DFT results

Task: estimate the PET-MAD-S 1.6 (machine-learned potential) result for V$_2$Pd$_3$ (I4/mmm) ([110] axis strained uniaxially by +3%).
Answer: energy relative to the unstrained cell 5.954 meV/atom and uniaxial stress, positive in tension 4.561 GPa